At the r²SCAN+U level, FeMn2O6Os (R3, #146) shows a decomposition energy ΔE_d (compound minus competing phases) of 11 meV per atom.